First-principles data

Compound & Symmetry & Method & Incompressibility [GPa] \\
\hline
BaScAgTe3 & Cmcm & r2SCAN meta-GGA & 40 \\
Ir8CuAg & P4/m & MACE-MPA-0 (machine-learned potential) & 319 \\
MgRh6Pt & C2/m & PET-OMat-S (machine-learned potential) & 206 \\
Cu2C3S3 & P-1 & PET-MAD-S 1.6 (machine-learned potential) & 54 \\